First-principles data

Within r2SCAN with spin–orbit coupling, LiIrAl<sub>2</sub> (Fm-3m) (remark: not checked against measurements) is found to have an electron-phonon coupling constant λ of 0.481, a λ<sub>tr</sub> of 0.479 and an ω<sub>log</sub> of 17.2 meV.